Q: What does RPBE//rev-vdW-DF2 give for H2O adsorbed on Mo/N-terminated β-Mo2N(001) (remark: the same calculation in rev-vdW-DF2 missed its lab check)?
A: The energy of adsorption (negative = exothermic) is -0.35 eV.

Q: What does r²SCAN + T-matrix and Boltzmann transport give for iron at the silicon position in 4H-SiC (4H polytype, hexagonal (h) Si site, charge -1, 5 unpaired electrons, no free-carrier scattering, 1e20 defects/cm³, averaged over directions) (remark: this method missed its lab check on dopants that give free carriers; leaves out scattering by the defect's spin or reorientation)?
A: The κ_lat at 300 K with the defects modeled as pure mass disorder is 283 W/mK.

Task: estimate the r²SCAN + T-matrix and Boltzmann transport result for a vacancy on the O sublattice of rhombohedral ZnInGaO4 (R3m) (ordered model, (1 Ga + 3 In)-coordinated O site, charge +2, no free-carrier scattering, averaged over directions) (remark: this method missed its lab check on dopants that give free carriers; the defect's scattering is probably a little low; the real, disordered material conducts heat much less well; a lower structure may have been missed; this charge state may not be the stable one).
Answer: phononic thermal conductivity at 300 K with 1 × 10¹⁷ defects per cubic centimeter 24.8 W/mK, κ_L at 300 K with 1 × 10¹⁸ defects/cm³ 24.7 W/mK, lattice heat conductivity for 1 × 10¹⁹ defects per cubic centimeter at 300 K 24.1 W/mK, κ_ph (T = 300 K, N_def = 1 × 10²⁰ cm⁻³) 20.7 W/mK and phononic thermal conductivity at 300 K with 1 × 10²¹ defects per cubic centimetre 12.8 W/mK

Task: estimate the dielectric-dependent range-separated hybrid r²SCAN result for Ge on Se's site in free-standing monolayer InSe (remark: a charge is only barely stable).
Answer: favoured charge state q for E_F in the middle of the gap 0.00 e, most positive stable charge state 2 e and stable charge state, min. -2 e

Q: What does rev-vdW-DF2//r²SCAN+rVV10 give for the reaction [C6H6N]* + MoOF4 → F* + [C6H6N]MoOF3 at a full inhibitor layer of aniline (bound by aniline + OH* → C6H6N* + H2O; 4.5 per nm²), less one molecule per cell, on amorphous Al2O3 with 7.2×10¹⁴ OH/cm² (1.11 nm² cell) (remark: not checked against measurements; from a constrained structure, not a true saddle; one patch of a glass that a learned potential made; the slab has a lower form)?
A: The transition-state level, with the zero of energy at the separated reactants is 0.03 eV and the barrier height measured from the adsorbed state is 0.91 eV.

Task: estimate the ωB97M-V//ωB97X-D3(BJ) result for gaseous Ru(CO) (name: carbonylruthenium) (remark: the singlet is spin-contaminated, so the true gap is probably about twice this).
Answer: S–T gap E_singlet − E_triplet (without ZPVE) 0.30 eV

Q: What does r²SCAN give for a defect pair of a hydrogen interstitial and a boron antisite on the nitrogen site in h-BN (P63/mmc) (at the measured lattice, charge -1, Cs symmetry, atom: the defect's H, with 2 B as neighbours)?
A: The ∠(B–H–B) is 71 °.

Q: What does rev-vdW-DF2 give for the reaction MoO2F2(g) + CH3OH(g) → Mo(s) + CO2(g) + H2O(g) + 2 HF(g) (remark: this method missed its lab check, putting depositions too far uphill)?
A: The ΔE_elec of reaction is 1.24 eV, the reaction free energy ΔG(T = 200 °C, p_i = 1 bar for each gas) is 0.02 eV, the reaction free energy ΔG(T = 300 °C, p_i = 1 bar for each gas) is -0.22 eV and the reaction free energy ΔG(T = 400 °C, p_i = 1 bar for each gas) is -0.46 eV.

Q: What does optB88-vdW//rev-vdW-DF2 give for the reaction of adsorbed Si2H6 with adsorbed I to form adsorbed SiH3SiH2 and HI on the Si-terminated (210) surface of HfSi (lattice constants b < c < a) (remark: the same calculation in rev-vdW-DF2 missed its lab check)?
A: The E_act vs. separately adsorbed reactants is 1.46 eV.

Q: What does r²SCAN on HSE06 geometries give for Al on Si's site in α-quartz SiO2 (P3221) (charge 0, spin 1/2, about C1 symmetry, nucleus: O with 1 Si at 1.59 Å and 1 Al at 1.69 Å, 2.76 Å from the atom with the most spin) (remark: HSE06, which gave the structure, may spread the hole too far)?
A: The ¹⁷O quadrupolar coupling constant C_Q is -2.95 MHz and the spin-up minus spin-down electron count in the atom's Voronoi cell is 0.084 electrons.

Task: estimate the r²SCAN ΔSCF on r²SCAN+rVV10 geometries result for a surface N atom (bonded to 2 H and Si, and to Hf of the adsorbate; 0.2 Å above the adsorbate-free surface's top heavy atom) beside the adsorbed product of the step N-H* + HfCp(NMe2)3 → N-Hf(NMe2)3* + CpH on β-Si3N4(0001) with 6.0 NH2 and 6.0 NH per nm² (coverage 0.67 per nm²) (remark: its lab check passed, but had no case like this; the product may have lower forms).
Answer: N 1s binding energy (referenced to the vacuum level of the adsorbate-free surface, calibrated to one measured line) 402.62 eV, ΔBE(N 1s) vs. the substrate peak 2.20 eV, initial-state contribution to the N 1s core-level shift relative to the substrate peak 1.49 eV and core-hole screening contribution to the N 1s BE shift relative to the substrate signal 0.71 eV

Task: estimate the transition-state theory on r²SCAN+rVV10 result for the reaction Si-O + H2 → Si-H + H-O of one molecule with one Si-O bond in P-doped silica glass (PSG, atomic P/Si = 1/8, Si32P4O74 supercell) (at one 1.62 Å bond picked as typical, with the attacked Si bonded to 4 O, and the leaving O to 2 Si at an angle of 148° to the bond) (remark: not checked against measurements; the glass is a bond-switching model; no tunnelling or back reaction).
Answer: log₁₀ A (pre-exponential factor A in s⁻¹, with zero-point correction, 900 °C) 11.4

Q: What does HSE06 + Boltzmann transport with a constant relaxation time give for Mg3Au (P63/mmc) (r2SCAN structure) (remark: the same calculation in r2SCAN missed its lab check on Hall coefficients for a constant mean free path)?
A: The initial slope dρ_H/dB of the ordinary Hall resistivity for B ∥ a at 295 K (negative if electron-like) is 2.57 ×10⁻¹⁰ m³/C, the low-field ordinary R_H (295 K, H ∥ c) is 1.87 ×10⁻¹⁰ m³/C and the directional mean of the ordinary Hall coefficient for ω_cτ ≪ 1 at 295 K (R_H < 0 for electrons) is 2.33 ×10⁻¹⁰ m³/C.

Q: What does r²SCAN+rVV10 give for polar orthorhombic (Pca21) ZrO2 with Sr on 3.12% of the cation sites and compensating vacancies on 1.56% of the O sites (clamped to the polar phase's (001) plane at 0% biaxial strain, in its own lowest orientation, one quasi-random Zr31SrO63 cell)?
A: The cell volume divided by the number of cation sites is 34.15 Å3 and the in-plane film stress, averaged over the two in-plane directions (tensile > 0) is 0.0 GPa.

Q: What does r²SCAN with HSE06 band edges give for cadmium at the gallium position in monoclinic GaAl7N8 (Cm) (an ordered alloy, with the pure elements as reservoirs) (remark: not converged with the cell's size; not checked against measurements)?
A: The formation energy for E_F in the middle of the band gap is 3.14 eV and the favored charge state for the Fermi level at the gap center is -1 e.

Q: What does RPBE//PBE0-D3(BJ) give for the gas-phase reaction Co(tmeda)Cl2 → CoCl2 + tmeda (tmeda: tetramethylethylenediamine) (remark: not checked against measurements)?
A: The enthalpy of reaction at 298 K is 121.8 kJ/mol.

Q: What does CCSD(T)//ωB97X-D3(BJ) give for the gas-phase dissociative ionization e⁻ + Si(O)MeCl → SiMeCl + O⁺ + 2 e⁻ (remark: not checked against measurements)?
A: The 0 K thermochemical threshold energy is 19.61 eV.

Q: What does harmonic transition-state theory on optB88-vdW//rev-vdW-DF2 give for CHNH* → HCN* + H* on the Si-terminated NiSi2(111) surface (remark: the same calculation in rev-vdW-DF2 missed its lab check on barriers)?
A: The log10(k_f/s⁻¹) at 200 °C is -2.0, the log10(k_f/s⁻¹) at 300 °C is 0.6, the log10(k_f/s⁻¹) at 400 °C is 2.4 and the log10 k_b (s⁻¹ per site, unit coverages) at 300 °C is 1.7.

Q: What does DD-r²SCAN give for beryllium at the gallium position in GaN (net spin 1 μB at charge 0 and 0 μB at charge -1) (remark: this level is far from its measurements; such values missed their lab check)?
A: The classical (Franck-Condon) emission energy for radiative electron capture at charge 0 is 1.72 eV and the vertical valence-band-to-defect transition energy, initial charge 0 is 1.97 eV.

Task: estimate the r²SCAN+rVV10 result for the reaction Si-H + NH3 → Si-NH2 + H2 of one molecule with one Si-H bond in amorphous SiCN:H with a hydrogen content of 39 at.% (simulation cell Si36N22C28H54) (at one 1.49 Å bond picked for a low product, with the attacked Si bonded to 1 H, 2 N and 1 C, and the leaving H to 1 Si) (remark: the glass is a bond-switching model; other bonds change too).
Answer: ΔE_ZPE at the TS (vs. free gas + empty glass) 0.02 eV

Q: What does a mean-field microkinetic model on rev-vdW-DF2 (worse than guessing on published processes) give for thermal ALD of NbSi2 on Si-terminated NbSi2(10-12) from NbH3Cp2, then SiH2Cl2 (doses: 10 Pa for 2 s then 100 Pa for 10 s, with 5 s purges) (remark: this model missed its lab check; the model has no sink for the precursor's carbon, so any that stays limits growth; some by-products' volatility is assumed; saturation is unsure, as dense layers rebuild the surface; no growth of NbSi2; that may be false, as this functional puts deposition too far uphill)?
A: The net Nb growth per cycle at 100 °C is 0.00 atoms/nm² and the net Si growth per cycle at 100 °C is 0.00 atoms/nm².

Task: estimate the B2GP-PLYP-D3(BJ)//ωB97X-D3(BJ) result for the gas-phase ion-pair formation e⁻ + c-C3F6O → C2F3O⁺ (SMILES F[C]1OC1(F)F) (rearranged) + CF3⁻ + e⁻ (parent molecule: hexafluoropropylene oxide) (remark: not checked against measurements).
Answer: 0 K thermochemical threshold energy 10.24 eV

Task: estimate the r²SCAN+rVV10 on r²SCAN geometries result for the recoil ejection of Hf from the surface of rearranged form of bare monoclinic HfO2(001) (kick along the outward normal to the Hf atom, which has 5 Hf-O bonds to the surface and lies 0.92 Å below the highest atom, 1.06 nm² cell at 0 K) (remark: not checked against measurements).
Answer: energy to remove a neutral Hf atom to infinity without relaxation 23.56 eV

Task: estimate the PBE0-D3(BJ)//ωB97X-D3(BJ) result for the gas-phase dissociation RuFCl → RuF + Cl (remark: not checked against measurements).
Answer: ΔE_diss(0 K) 4.31 eV

Task: estimate the HSE06 ΔSCF on r²SCAN geometries result for nitrogen at the oxygen position in ZnO (charge -1, atom: O with 4 Zn at 1.95 to 2.02 Å, 3.2 Å from the defect) (remark: such values missed their lab check).
Answer: O 1s core-electron binding energy shift (ΔCEBE) relative to the pristine lattice -0.58 eV

Task: estimate the scalar-relativistic MP2 result for an isolated pair of neutral S and Ca atoms (lowest electronic state found, head-on collision, by centre-of-mass energy) (remark: not checked against measurements; less sure, as one determinant describes the pair poorly).
Answer: minimum internuclear distance at a collision energy of 30 eV 1.234 Å

Q: What does r²SCAN-D4/SMD//B3LYP-D4 with no outer waters give for H3SiO4⁻ binding to [Cr(H2O)6]³⁺ in water (giving [Cr(H3SiO4)(H2O)5]²⁺ + H2O) (ligand, in any protonation state: silicate) (remark: the same calculation in ωB97M-V/SMD missed its lab check; the method's mean absolute error on like measurements is 8.8 log units)?
A: The log10 of the complex formation constant at 25 °C is 21.5.

Q: What does scalar-relativistic CCSD(T) give for the Li–Sr pair (neutral atoms, isolated) (lowest electronic state found, spin-unrestricted) (remark: less sure, as one determinant describes the pair poorly; unlike r2SCAN's)?
A: The N↑ − N↓ at 1.3 Å separation is 1, the N↑ − N↓ at 1.4 Å separation is 1, the N↑ − N↓ at 1.5 Å separation is 1 and the N↑ − N↓ at 1.6 Å separation is 1.

Task: estimate the ωB97M-V//ωB97X-D3(BJ) result for the gas-phase dissociation Si(nPr)Cl⁻ → SiCl⁻ + nPr (remark: not checked against measurements).
Answer: dissociation energy D_0 2.74 eV

Task: estimate the r²SCAN+rVV10 result for Ir5 cluster on Ag(111) (lowest heaped or upright form).
Answer: shortest Ir-Ir distance in the cluster 2.41 Å, minimum distance to surface Ag atoms 2.69 Å, sum of the Bader charges of the cluster atoms -0.37 e, m_s of the cluster (Hirshfeld, net) 4.7 μ_B and adhesion energy from a single-point free-cluster reference at the supported geometry (positive if bound) 8.02 eV

Q: What does r²SCAN+rVV10 give for the reaction O-H* + HfCp(NMe2)3 → O-Hf(C5H5)(NMe2)2* + HNMe2 (first ligand exchange) on hydroxylated monoclinic ZrO2(001), with 7.5 bridging OH per nm² (1.07 nm² cell) (remark: not checked against measurements; includes a rearrangement after desorption)?
A: The energy of desorption of the volatile reaction product is -0.23 eV.

Task: estimate the PBE0-D3(BJ)//ωB97X-D3(BJ) result for the gas-phase dissociative ionization e⁻ + PtS2 → PtS⁺ + S + 2 e⁻ (remark: not checked against measurements).
Answer: 0 K thermochemical threshold energy 12.67 eV